Simulation summary

We ran PBEsol on B/Lu co-doped rocksalt AlN with 16.7% B and 16.7% Lu on the cation sites (stress-free, one quasi-random Al32B8Lu8N48 cell) (remark: the same calculation in r2SCAN+rVV10 missed its lab check) and found that its E − E$_{wz}$ is 261.8 meV per formula unit.
When the etch step (*O)3Si(OH) + HF(g) + NH3(g) → (*O)2SiF(OH) + *OH + NH3(g) (HF breaking the Si-O back bond, with NH3 as the proton's relay) on α-quartz SiO2(10-10) with 7.6 vicinal silanols per nm² (1.31 nm² cell) is calculated with r2SCAN+rVV10 (remark: this method missed its lab check on barriers; a higher saddle may lie on the way; a proton is already shared or passed in the adsorbed state), the activation barrier relative to the adsorbed reactants is 1.77 eV.
When an ordered monolayer of the alkyne C20H38 (R-C≡CH → RCC* + ½ H2, R = octadecyl) on clean tantalum (110) surface (3.72 molecules per nm², 2 per cell) is calculated with BEEF-vdW on rev-vdW-DF2 geometries (remark: this kind of calculation missed its lab check; such changes were mostly too negative), the work function difference (coated minus uncoated) is -0.91 eV.
When B on Si's site near the interface of HfO2/SiO2 on Si0.75Ge0.25(001) strained to Si (0.0 Å into the Si0.75Ge0.25 from interface 1, the upper (001) face of Si0.75Ge0.25 against SiO2) is calculated with HSE06 (remark: one site in one model; one charge is only metastable; includes a wider rearrangement of the stack; this method missed its lab check), the +1/0 trap level above the Si$_{0.75}$Ge$_{0.25}$ valence band edge is -1.01 eV.